1. Zr₆FeBr₁₄ (space group No. 64): r2SCAN+rVV10 heat of formation -1.52 eV atom⁻¹
2. Ga₆Ag₂Sr (space group No. 71): r2SCAN meta-GGA average QTAIM charge of Sr 1.40 e, average QTAIM charge of Ag -0.15 e, average QTAIM charge of Ga -0.18 e
3. C20H20F6O4PS12 (space group P-1): r2SCAN+rVV10 spectral width of the hyperbolic regime 0.33 eV, average interband contribution to Im(ε) in the 800–2500 nm range 0.38
4. In₆LaBa₅ (space group No. 71): r2SCAN meta-GGA resistivity–mean free path product along the worst axis 47.8 ×10⁻¹⁶ Ω m²
5. Al₂Co₉Ta (space group No. 123): r2SCAN meta-GGA resistivity–mean free path product along the worst axis 25.6 ×10⁻¹⁶ Ω m², degree of transport spin polarisation 45 %
6. ZnSc₃O (space group No. 176): r2SCAN meta-GGA reflectance trough wavelength 650 nm, reflectance at the dip 42 %
7. LaZnAl2 (space group Pnma): r2SCAN meta-GGA resistivity–mean free path product along the worst axis 22.8 ×10⁻¹⁶ Ω m²
8. ZrAg₂F₈ (space group No. 164): r2SCAN meta-GGA average volume per atom 15.1 Å³/atom
9. Au₆Ba₂GeSi (space group No. 12): r2SCAN meta-GGA optical absorption per unit volume of a small spherical particle in water between 400 and 700 nm 24 μm²/μm³, optical absorption per unit volume of a small spherical particle in water between 700 and 1350 nm 6.3 μm²/μm³
10. VCa₇N₆ (space group No. 60): r2SCAN meta-GGA ΔE to next VB (same spin) 0.00 eV
11. BiNiTeO6 (space group P-31c): r2SCAN+U mean Bader atomic volume of bismuth 17.0 Å³, mean Bader atomic volume of nickel 7.9 Å³, mean Bader atomic volume of tellurium 8.6 Å³, mean Bader atomic volume of oxygen 13.2 Å³
12. WTa₄Ti₂ (space group No. 2): r2SCAN meta-GGA Ti-3d N(EF) per eV per Ti atom 1.27, Ta-5d N(EF) per eV per Ta atom 0.85, W-5d N(EF) per eV per W atom 0.57
13. Pu₂CS (space group No. 166): r2SCAN meta-GGA NN Pu–C separation 2.54 angstrom, NN Pu–S separation 2.84 angstrom
14. Hf₄AuS₈ (space group No. 216): r2SCAN meta-GGA unscreened free-electron (Drude) plasma energy 2.42 eV, energy of the lowest plasmon mode 0.83 eV, transparency bandwidth above the plasmon resonance 0.47 eV, αs (opaque sample) 71 %, visible light transmittance of a 10 nm film 57 %, average interband contribution to Im(ε) in the 800–2500 nm range 0.75
15. MgZrB₂O₆ (space group No. 148): r2SCAN meta-GGA G-modulus 82.3 GPa, Young's modulus E 209 GPa, transverse contraction ratio 0.27, crystallographic density Dx 3.91 g cm⁻³, bulk modulus (K) 145 GPa, universal elastic anisotropy (AU) 0.77
16. PuHo₃Cs₃S₈ (space group No. 166): r2SCAN+rVV10 (remark: 4f levels left out) E_hull 7 meV/atom, crystallographic density Dx 5.15 g cm⁻³, net magnetisation without the 4f contribution 4 μB per formula unit
17. Rb2Ni(SeO4)2·6H2O (space group P21/c): r2SCAN+U average QTAIM charge of Rb 0.90 e, average QTAIM charge of Ni 1.42 e, average QTAIM charge of H 0.64 e, average QTAIM charge of Se 2.95 e, average QTAIM charge of O -1.20 e
18. Ga₂Au₁₀Ag (space group No. 69): r2SCAN meta-GGA reflectance at 450 nm 58 %, reflectance at 550 nm 69 %, reflectance at 633 nm 75 %, reflectance at 650 nm 75 %
19. RbH₂ICl₈ (space group No. 2): r2SCAN+rVV10 shifted to the HSE06 gap absorption threshold for vertical transitions at α = 1 μm⁻¹ 3.22 eV, theoretical absorption onset energy minus bandgap 0.01 eV, absorption threshold for vertical transitions at α = 10 μm⁻¹ 3.25 eV, direct optical absorption coefficient α at λ = 589 nm 0.00 per μm, ideal solar cell efficiency for a 0.5 μm thick absorber with direct absorption only 2.7 %
20. TbCsGeBr₆ (space group No. 149): r2SCAN+rVV10 NN Ge–Br separation 2.80 angstrom, NN Tb–Br separation 2.80 angstrom, NN Cs–Br separation 3.56 angstrom
21. VRh6Ir2 (space group C2/m): r2SCAN meta-GGA density of states at the Fermi level 0.94 per eV per atom
22. PtPd₅La₈ (space group No. 82): r2SCAN meta-GGA density of states at the Fermi level 1.04 per eV per atom
23. PtBaP (space group No. 198): r2SCAN meta-GGA CIELAB lightness 70, a* -3, CIELAB b* 0.00, CIELAB chroma C* 3
24. Hf₂ON₂ (space group No. 1): r2SCAN meta-GGA effective electron mass at 21° to the [101̄] direction 0.58 m_e, electron effective mass me* (18° off the b-axis) 0.69 m_e, electron effective mass me* at 20° from the (001) normal 0.74 m_e
25. TiTaMoCo (space group F-43m): r2SCAN meta-GGA stiffness matrix element C11 358 GPa, stiffness matrix element C12 117 GPa, stiffness matrix element C44 84.6 GPa
26. Zn₃MgS₄ (space group No. 6): r2SCAN meta-GGA m*_DOS (electrons) 0.22 m_e, electron effective density of states (Nc) at room temperature 2.6e+18 cm^-3, energy separation to the next conduction band 0.83 eV, mh 1.3 m_e, density of states effective mass of holes 1.7 m_e, Nv at room temperature 5.8e+19 cm^-3
27. ScCoNiZn (space group F-43m): r2SCAN meta-GGA average QTAIM charge of Sc 1.48 e, average QTAIM charge of Co -0.57 e, average QTAIM charge of Ni -0.78 e, average QTAIM charge of Zn -0.13 e
28. BiZnAu₆ (space group No. 123): r2SCAN meta-GGA bare plasma frequency ωpl 5.82 eV, Fermi-surface rms average of vF 8.12 ×10⁵ m/s, ρλ 12.6 ×10⁻¹⁶ Ω m², plasma frequency along the direction where it is lowest 5.12 eV, largest principal plasma frequency 6.14 eV, best-axis ρλ 11.6 ×10⁻¹⁶ Ω m²
29. GaIrRhTi (space group No. 216): r2SCAN meta-GGA reflectance at 450 nm 43 %, reflectance at 550 nm 49 %, reflectance at 633 nm 50 %, reflectance at 650 nm 50 %
30. Ca3NiIn3Sn2 (space group P-62m): r2SCAN meta-GGA G-modulus 36.2 GPa, Young's modulus E 88.7 GPa, transverse contraction ratio 0.22, crystallographic density Dx 5.68 g cm⁻³, bulk modulus (K) 53.5 GPa, universal elastic anisotropy (AU) 0.21
31. VLi₂Rb₃F₈ (space group No. 164): r2SCAN+U average QTAIM charge of Rb 0.91 e, average QTAIM charge of Li 0.91 e, average QTAIM charge of V 2.12 e, average QTAIM charge of F -0.83 e
32. In₃Rh₄Mg (space group No. 139): r2SCAN meta-GGA stiffness matrix element C11 278 GPa, stiffness matrix element C12 90.7 GPa, stiffness matrix element C13 119 GPa, stiffness matrix element C33 249 GPa, stiffness matrix element C44 93.4 GPa, stiffness matrix element C66 65.6 GPa